Calculated properties

Q: What does DD-PBE0 on HSE06 geometries give for an O_N-Y_Al pair in AlN (charge 0, spin 1/2, about C1 symmetry, nucleus: Y with 4 N at 2.14 to 2.92 Å and 1 O at 2.22 Å, part of the defect, 2.99 Å from the atom with the most spin) (remark: this charge is never the stable one; the isotropic part lacks core polarization)?
A: The A_iso(⁸⁹Y) is -75.1 MHz and the ⁸⁹Y dipolar hyperfine coupling constant T (A∥ = A_iso + 2T) is -11.7 MHz.

Task: estimate the optB86b-vdW on r²SCAN geometries result for vanadium diffusion by exchange with a vacancy in B2Ta (P6/mmm, hexagonal) (replacing tantalum, with a tantalum-site vacancy as its partner).
Answer: local magnetic moment on V in the most stable configuration 0.19 Bohr magnetons

Task: estimate the ωB97M-V//ωB97X-D3(BJ) result for the gas-phase dissociation SeCl(NEt2)⁻ (in loosely held pieces) → Se(NEt2)⁻ + Cl (remark: not checked against measurements).
Answer: ΔE_diss(0 K) 2.83 eV

Task: estimate the r²SCAN on HSE06 geometries result for Zn on Sn's site next to Zn on Sn's site in rutile SnO2 (P42/mnm) (charge -3, spin 1/2, about Cs symmetry, nucleus: Sn with 6 O at 2.00 to 2.08 Å, 4.66 Å from the atom with the most spin) (remark: the isotropic part lacks core polarization).
Answer: isotropic ¹¹⁹Sn hyperfine coupling constant A_iso 37.1 MHz and ¹¹⁹Sn dipolar hyperfine coupling T (A∥ = a_iso + 2T) 0.48 MHz

Task: estimate the r²SCAN with semicore states result for an O atom (bonded to 1 Ga and 3 Zn at 1.85 to 2.33 Å) in a-GaZnO (Ga:Zn = 1:5) (undefected host, quenched structure no. 7) (remark: such values missed their lab check; a learned potential made the glass).
Answer: ¹⁷O C_Q -3.40 MHz

Q: What does binary-encounter-Bethe (BEB) theory on G0W0 levels//ωB97X-D3(BJ) give for gaseous GeH2(tBu) (name: (tert-butyl)dihydridogermanium) (remark: not checked against measurements)?
A: The E(σ_max) for electron-impact ionization is 66 eV.

Q: What does r²SCAN on HSE06 geometries give for a N_O-H_i pair in cubic O3Y2 (Ia-3, cubic) (charge +1, spin 1/2, about C1 symmetry, nucleus: O with 4 Y at 2.30 to 2.34 Å, 2.72 Å from the atom with the most spin) (remark: this charge is never the stable one)?
A: The nuclear quadrupole coupling constant of ¹⁷O is -2.24 MHz and the atomic spin population (Voronoi partitioning) is 0.130 electrons.

Task: estimate the r²SCAN with semicore states result for the 12 Zn atoms in amorphous multicomponent oxide with In, Ga and Zn cations in a mole ratio of 3:2:1 (undefected host, quenched structure no. 8) (remark: such values missed their lab check; a learned potential made the glass).
Answer: average magnitude of the ⁶⁷Zn quadrupole coupling constant C_Q over all Zn atoms 20.8 MHz, site-averaged magnitude of the ⁶⁷Zn NMR quadrupolar coupling C_Q (8 sites with 4 O in the first coordination shell) 22.7 MHz and site-averaged magnitude of the ⁶⁷Zn NMR quadrupolar coupling C_Q (4 sites with 5 O in the first coordination shell) 17.1 MHz